First-principles data

Q: What does EAM (force field) give for Fe2PdNi6 (001) (No. 12) (film 7.1 angstroms in thickness)?
A: The surface energy γ is 2.05 J m⁻².

Q: What does HSE06 hybrid DFT give for Pd8CuIn2 (100) (No. 12) (film 20.0 angstroms in thickness) (remark: doubtful: it includes the strain energy of another functional's geometry)?
A: The surface energy γ is 1.38 J m⁻².

Q: What does MACE-MPA-0 (machine-learned potential) give for Pt2AgTe3 (0001) (No. 164) (film 15.5 angstroms in thickness)?
A: The surface energy γ is 0.16 J m⁻².

Task: estimate the DFT-LDA result for the (010) surface of GeSiN2O (Cc) (8.5 Å film) (remark: doubtful: it includes the strain energy of another functional's geometry).
Answer: surface energy γ 2.08 J m⁻²

Q: What does optB88-vdW give for the (001) surface of Hf5Ru6Sn (Immm) (20.4 Å film) (remark: doubtful: it includes the strain energy of another functional's geometry)?
A: The surface energy γ is 2.72 J m⁻².

Task: estimate the r2SCAN meta-GGA result for HfTaAu (100) (No. 129) (film 5.1 angstroms in thickness).
Answer: surface energy γ 2.26 J m⁻²

Q: What does PET-OMAD-S (machine-learned potential) give for the (110) surface of YAu8Al2 (C2/m) (12.1 Å film)?
A: The surface energy γ is 1.21 J m⁻².

Task: estimate the PET-OMat-S (machine-learned potential) result for the (010) surface of La3PSe2 (C2/m) (12.7 Å film).
Answer: surface energy γ 1.10 J m⁻²

Task: estimate the EAM (force field) result for Ti3Co2Cu (110) (No. 123) (film 8.3 angstroms in thickness).
Answer: surface energy γ 1.67 J m⁻²

Q: What does r2SCAN meta-GGA give for Zn3Al (11-20) (No. 166) (film 4.2 angstroms in thickness)?
A: The surface energy γ is 0.94 J m⁻².

Q: What does HSE12 give for the (100) surface of MgPt5Pd2 (I4/mmm) (7.8 Å film) (remark: doubtful: it includes the strain energy of another functional's geometry)?
A: The surface energy γ is 1.87 J m⁻².

Task: estimate the CHGNet 0.3.0 (machine-learned potential) result for NpB12 (001) (No. 225) (film 11.1 angstroms in thickness).
Answer: surface energy γ 2.16 J m⁻²

Task: estimate the DFT-LDA result for SrIr2Si2 (100) (No. 139) (film 12.3 angstroms in thickness) (remark: doubtful: it includes the strain energy of another functional's geometry).
Answer: surface energy γ 1.92 J m⁻²

Q: What does r2SCAN+SOC give for SrCa5Zn6 (100) (No. 65) (film 7.8 angstroms in thickness) (remark: doubtful: it includes the strain energy of another functional's geometry)?
A: The surface energy γ is 0.74 J m⁻².

Q: What does r2SCAN meta-GGA give for Rh5Ge2Si (100) (No. 55) (film 5.4 angstroms in thickness)?
A: The surface energy γ is 1.74 J m⁻².

Task: estimate the r2SCAN+D4 result for Ag5Cu2 (100) (No. 12) (film 14.2 angstroms in thickness) (remark: doubtful: it includes the strain energy of another functional's geometry).
Answer: surface energy γ 1.48 J m⁻²

Q: What does DFT (PBEsol) give for the (110) surface of Hf4ZrC2N3 (C2/m) (9.1 Å film)?
A: The surface energy γ is 3.45 J m⁻².

Q: What does HSE06 hybrid DFT give for CaCo2BP (100) (No. 107) (film 7.2 angstroms in thickness) (remark: doubtful: it includes the strain energy of another functional's geometry)?
A: The surface energy γ is 1.98 J m⁻².

Task: estimate the DFT (PBEsol) result for the (10-10) surface of FeCoSi (P-62m) (15.2 Å film).
Answer: surface energy γ 2.83 J m⁻²

Task: estimate the DFT (PBEsol) result for the (010) surface of Sc2GaAlN4 (C2/m) (4.6 Å film).
Answer: surface energy γ 2.77 J m⁻²

Q: What does N12 give for the (10-11) surface of Y2Pt6P (R-3m) (14.0 Å film) (remark: doubtful: it includes the strain energy of another functional's geometry)?
A: The surface energy γ is 1.41 J m⁻².

Q: What does BEEF-vdW give for Ir4CoAl5 (110) (No. 123) (film 8.4 angstroms in thickness) (remark: doubtful: it includes the strain energy of another functional's geometry)?
A: The surface energy γ is 2.06 J m⁻².

Task: estimate the DFT-LDA result for Sc3Co2Pd (110) (No. 123) (film 4.4 angstroms in thickness) (remark: doubtful: it includes the strain energy of another functional's geometry).
Answer: surface energy γ 1.76 J m⁻²

Task: estimate the SG4 result for UWC2 (001) (No. 62) (film 5.5 angstroms in thickness) (remark: doubtful: it includes the strain energy of another functional's geometry).
Answer: surface energy γ 3.52 J m⁻²